Computed values

Q: What does r²SCAN give for GaGeO2N (C2/m, #12)?
A: The formation energy from the elements is -1.29 eV/atom.

Task: estimate the PBEsol result for Os4AlSi3 (P4/mmm, #123).
Answer: formation energy from the elements -0.43 eV/atom

Q: What does r²SCAN give for MgPo2 (Pnnm)?
A: The formation energy from the elements is -0.46 eV/atom.

Task: estimate the r2SCAN+rVV10 result for Lu4Bi3 (I-43d).
Answer: formation energy from the elements -0.72 eV/atom

Task: estimate the r2SCAN+rVV10 result for NaSbTeO6 (P42nm).
Answer: formation energy from the elements -1.45 eV/atom

Task: estimate the r²SCAN result for Mg2Os4Si5 (Ibam, #72).
Answer: formation energy from the elements -0.20 eV/atom

Q: What does r²SCAN give for ZrTiN2 (I41/amd)?
A: The formation energy from the elements is -1.87 eV/atom.

Task: estimate the r2SCAN+rVV10 result for Ge5As4P25 (C2, #5).
Answer: formation energy from the elements 0.00 eV/atom

Task: estimate the r2SCAN+rVV10 result for Sr15LaBi12Br4 (C222_1, #20).
Answer: formation energy from the elements -1.27 eV/atom

Q: What does r2SCAN+rVV10 give for Rb2Te2 (Pbam, #55)?
A: The formation energy from the elements is -1.01 eV/atom.

Q: What does r2SCAN+rVV10 give for MgPb4 (P-3m1, #164)?
A: The formation energy from the elements is -0.01 eV/atom.

Q: What does r2SCAN+U give for ordered W0.5Mo0.5O3 (P-1, #2)?
A: The formation energy from the elements is -2.04 eV/atom.